Calculations on N on O's site near the interface of amorphous HfO2 on amorphous InGaZn4O7 (4.0 Å into the amorphous InGaZn4O7 from interface 2, at a site bonded to 1 Ga + 2 Zn) with r2SCAN meta-GGA (remark: one site in one model; a metastable level in HSE06; the glass itself may hold the carrier; the same calculation in HSE06 missed its lab check) yield a transition level above valence band of amorphous InGaZn4O7 (+1/0) of 0.76 eV.